Calculated properties

With r2SCAN meta-GGA, we obtain for cerium-doped HfO$_{2}$, monoclinic P21/c polymorph, 12.5% cation-site doping (stress-free, one quasi-random Hf28Ce4O64 cell) a shortest axis of the pseudocubic unit cell of 5.183 Å, a middle pseudocubic lattice parameter of 5.211 Å and a longest cell edge in the pseudocubic setting of 5.364 Å.
With r2SCAN meta-GGA, we obtain for vacancy-compensated ZrO$_{2}$:Y (space group Pca21, 12.5 at.% Y on a cation basis, 3.12% of O sites empty, dopants filling neighboring cation planes ⊥ c in turn) (stress-free, Zr28Y4O62 cell, single domain, axis 1 the long one and 3 along the polarization as counted from fluorite) (remark: not checked against measurements; the polar phase is strongly distorted) a stiffness matrix element C44 of 62 GPa, a stiffness matrix element C55 of 58 GPa and a stiffness matrix element C66 of 76 GPa.